DFT results

The (100) surface of ordered Zr0.5Hf0.5O2 (I-4m2) (slab thickness = 6.0 Å) was studied in revPBE (remark: doubtful: it includes the strain energy of another functional's geometry), where its surface energy equals 0.84 J/m^2.
A 2D sheet of Bi3SbSe6 was studied in PBEsol, where its unit cell dimension a equals 4.080 Å, its lattice constant b equals 7.074 Å and its thickness between the outermost atoms equals 6.963 Å.
Within optB86b-vdW, the (110) surface of WGeSi (I4mm) (slab thickness = 11.6 Å) is found to have a DOS near E_F (about ±0.2 eV) of 0.638 states/eV per atom.
Within PBEsol, the (110) surface of rock-salt SnSe (Fm-3m) (slab thickness = 4.2 Å) is found to have an avg. NN distance r_NN of 2.746 Å, a vertical distance between the film's topmost and bottommost nuclei of 2.044 Å and a minimum interatomic distance of 2.746 Å.
Within HSE06, the (111) surface of diamond cubic Si (12.6 Å film with H-terminated surfaces) is found to have a computed bandgap energy of 1.66 eV. When bulk Si (Fd-3m) is measured, the band gap is 1.17 eV (indirect).
The (110) surface of cubic TiH2 (slab thickness = 13.9 Å) was studied in r2SCAN, where its surface energy equals 1.72 J/m^2.
GeSn2SiO8 (P3) was studied in LAK (remark: doubtful: it includes the strain energy of another functional's geometry), where its formation energy referenced to the P3 phases of GeSi3O8 and GeSn3O8 equals -1.482 meV per atom.
Within PBE+D3, the (010) surface of Zn2Al3 (Immm) (14.2 Å film) is found to have a DOS near E_F (about ±0.2 eV) of 0.378 states/eV per atom.
Within PBE, a S-on-N substitution (site 3 of 8) in NbTi4Zr3N8 (Pm) (S doping level: 6.25%) is found to have a unit cell dimension a of 5.455 Å, a lattice constant b of 3.154 Å, a c of 10.49 Å, an average distance from the dopant site to its 6 nearest neighbors of 2.455 Å and a lattice volume change on a per-atom basis of 3.465 %.
ordered Ta0.5Nb0.5C (C2/m) was studied in PBEsol, where its E_f equals -0.67 eV per atom.
A 2D sheet of PAsO4 (Pnma) (number of layers: 2) was studied in SevenNet-0+D3(BJ) (machine-learned potential), where its cleavage energy E_cl equals 0.80 J/m^2.
Within PBE+D3(BJ), a 2D sheet of Sn3S2Se3Te (Cm) (1-layer-thick film) is found to have a cleavage energy E_cl of 0.35 J/m^2.
Within PBE, AlInBPAs2 (C2221) is found to have a mass density of 4.418 g cm⁻³, an avg. NN distance r_NN of 2.311 Å, a unit cell dimension a of 5.420 Å, a lattice constant b of 17.04 Å, a c of 5.426 Å and a mean interatomic distance between indium and its 4 nearest neighbouring atoms of 2.554 Å.
Within PET-OMAD-S+D3(BJ) (machine-learned potential), the (110) surface of TaAlO4 (C2/m) (slab thickness = 7.2 Å) is found to have a surface energy of 1.21 J/m^2.
NiPdGeSi (Pmn21) was studied in PBEsol, where its DOS near E_F (about ±0.2 eV) equals 0.258 states/eV per atom.
Within PBEsol, a Sr-on-Ca substitution in CaB6 (Pm-3m) (on 1 of 4 sublattice sites) is found to have a computed HOMO-LUMO gap of 0.000 eV.